The (11-20) surface of Zn3S2Te (P3m1) (4.0 Å film) was studied in DFT (r2SCAN), where its ionization energy equals 6.08 eV.
The (110) surface of In2AlAs3 (C2221, no. 20) (5.6 Å slab) was studied in HISS (remark: doubtful: the cells may differ in a second way, such as a distortion that only some of them made, so their differences needn't come from the stated change), where its ionization energy equals 4.91 eV.
Within DFT (r2SCAN), a neutral Se-on-Te antisite (site 1 of 4) in a sheet of BiSbTe2Se (supercell of 20 atoms) (remark: doubtful) is found to have an ionization energy of 5.69 eV.
The (110) surface of Sb6S2Te7 (C2/m, no. 12) (8.2 Å slab) was studied in hybrid DFT (HSE06), where its ionization energy equals 5.31 eV.
Within hybrid DFT (HSE06), the (010) surface of Cs2PdBi2 (Cmcm, no. 63) (15.1 Å slab) is found to have an ionization energy of 2.61 eV.
An isolated sheet of GeTe (P212121, no. 19) (2L) was studied in HLE17, where its ionization energy equals 5.94 eV.
The (100) surface of InAl4N5 (I-4) (10.6 Å film) was studied in HISS, where its ionization energy equals 7.01 eV.
The (111) surface of vacancy-ordered double perovskite Cs2HfBr6 (6.2 Å slab) was studied in DFT-PBEsol, where its ionization energy equals 6.33 eV.
Within DFT-PBEsol, a (11-20)-oriented film of CdInPSe (approximately 8 Å thick, indexed in the unit cell of the ordered structure) is found to have an ionization energy of 5.50 eV.
The (010) surface of InAl4As2Sb3 (Cm, no. 8) (4.3 Å slab) was studied in DFT-PBEsol, where its ionization energy equals 5.22 eV.
The (110) surface of Ga2AsBi (I-42d, no. 122) (10.6 Å slab) was studied in DFT (r2SCAN), where its ionization energy equals 4.62 eV.
A neutral S monovacancy (site 1 of 3) in a sheet of ordered PtS1.5Se0.5 (supercell of 36 atoms) was studied in DFT-PBEsol (remark: doubtful), where its ionization energy equals 5.60 eV.